Calculated properties

CaCuZn$_{2}$Se$_{4}$ (calcium copper zinc selenide) (#121), uniaxial strain ∥ [110]: +2.4%, transverse dimensions constant
functional: PET-MAD-S 1.6 (machine-learned potential)
energy difference ΔE with respect to the unstrained lattice: 2.951 meV atom⁻¹
σ$_{uniaxial}$ (tensile > 0): 1.576 GPa